Computed values

formula	symmetry	case	functional	average nearest-neighbour interatomic distance [Å]	average nearest-neighbor distance at the 6-coordinate Ti site [Å]
ZnTi2O4	Cmcm	on the lattice of ZnAl2O4	DFT-r2SCAN	1.950	1.966